With r2SCAN-D4//ωB97X-D3(BJ), we obtain for gaseous CrCl3 (name: chromium trichloride) (remark: not checked against measurements) an IE_v of 9.88 eV, an ionization energy (adiabatic) of 9.75 eV, an EA_v of 2.68 eV, an electron affinity (adiabatic) of 3.29 eV and a vertical photodetachment energy of the anion of 3.87 eV.
With r2SCAN-D4//ωB97X-D3(BJ), we obtain for gaseous FeCp(SiH3)(CO) (name: carbonyl(cyclopentadienyl)(silyl)iron) (remark: not checked against measurements) an IE_v of 7.88 eV, an EA_v of 1.43 eV, an electron affinity (adiabatic) of 1.82 eV and a vertical photodetachment energy of the anion of 1.97 eV.